DFT-HSE06 gives Si migration along the Si³⁺–O–Si⁴⁺ path at the Si(001)/SiO2 interface (model A, across-type path 1, Si–O–Si angle 118°) a migration barrier of 0.71 eV.